rev-vdW-DF2 gives C2H5 adsorbed on Ru(0001) precovered with 0.6 cymene per nm² (1.59 nm² cell, cymene: p-cymene) a nearest surface Ru distance from adsorbate C of 2.17 Å, a nearest surface Ru distance from adsorbate H of 1.94 Å, a longest C–H bond in the adsorbed species of 1.16 Å and a d_C–C of the adsorbed species of 1.54 Å.